Calculated properties

Q: What does r2SCAN+rVV10 give for iron cluster containing 6 atoms, supported on molybdenum(110) (lowest flat-lying form)?
A: The shortest Fe-Fe distance within the cluster is 2.51 Å, the shortest distance to a surface Mo atom is 2.41 Å, the net Bader charge on the cluster is -0.33 e, the net Hirshfeld spin moment on the cluster is 18.4 μB and the adhesion energy against the free cluster frozen in this shape (positive if bound) is 17.19 eV.

Q: What does r2SCAN+rVV10 give for Fe_2 cluster on uncovered β-Si3N4(0001) (lowest flat-lying form) (remark: the surface is metastable, as it has a lower form)?
A: The shortest Fe-Fe distance within the cluster is 2.44 Å, the shortest distance to a surface N atom is 1.85 Å, the net Bader charge on the cluster is 1.34 e, the net Hirshfeld spin moment on the cluster is 6.5 μB and the adhesion energy against the free cluster frozen in this shape (positive if bound) is 7.38 eV.